Calculated properties

1. rhombohedral Ga<sub>3</sub>AlSb<sub>2</sub>As<sub>2</sub> (R3m): ωB97X computed direct band gap 4.935 eV